First-principles data

formula, space group, system, theory, result
PbCd3SSe3, Pmm2, "Sn substituting for Pb, 1 in 4", DFT-HSE06, theoretical widest gap near the Fermi level 1.339 eV; theoretical gap between filled and empty levels 1.339 eV
RbGeBr2I, P21/m, "neutral Rb vacancy, 30-atom cell", DFT-PBEsol, theoretical widest gap near the Fermi level 2.031 eV; theoretical gap between filled and empty levels 0.081 eV
Ba3Nb2O9Sr, "P-3m1, trigonal", "substitutional Sn on the Nb site, 1 in 4", r2SCAN+D3(BJ)-ATM, net spin moment of the cell 1 μB; largest spin moment on one atom 0.311 μB
Hf3NbO, "R-3m, rhombohedral", -, DFT-HSE06, theoretical band gap 0.00 eV